Calculated properties

AM05 gives LiI [Fm-3m] a TO phonon frequency at Γ of 134 cm⁻¹. In experiments on it, the zone-centre TO phonon is 144 cm⁻¹ (NaCl structure).